Computed values

At the LAK on r2SCAN geometries level, F-43m BP with [Ge_P] = 1.3×10²¹ cm⁻³ (3.12% of P sites) (neutral dopants in a periodic supercell, undoped r2SCAN lattice parameters, without SOC) (remark: the same calculation in HSE06 missed its lab check) shows an optical effective mass of the holes of 0.437 m_e and a unscreened plasma energy of 2.06 eV.
According to TASK on r2SCAN geometries, F-43m ZnSe with [As_Se] = 1.4×10²¹ cm⁻³ (6.25% of Se sites) (neutral dopants in a periodic supercell, undoped r2SCAN lattice parameters, without SOC) (remark: the same calculation in HSE06 missed its lab check; the mass is rough, as the band is strongly mixed) has an optical effective mass of the holes of 0.704 m_e and a unscreened plasma energy of 1.64 eV.
According to TASK on r2SCAN geometries, the F-43m GaP host with germanium incorporated at 1.56% of the phosphorus lattice positions (3.9×10²⁰ cm⁻³) (neutral dopants in a periodic supercell, undoped r2SCAN lattice parameters, without SOC) (remark: the same calculation in HSE06 missed its lab check; the mass is rough, as the band is strongly mixed) has an optical effective mass of the holes of 0.487 m_e and a unscreened plasma energy of 1.05 eV.